rev-vdW-DF2 run on reaction Ni(CH2CHCH2)(Cp)* → Ni(CH2CHCH2)* + (Cp)* on Al/Ni-terminated NiAl(110) (remark: the saddle is mainly another motion than the bond's breaking) finished: Ni-C distance in the transition state (breaking bond) = 2.04 Å, magnitude of the transition state's imaginary frequency (rigid slab) = 51 cm-1, net Bader charge on the adsorbate in the transition state = -0.60 e, zero-point correction to the forward barrier = -0.16 eV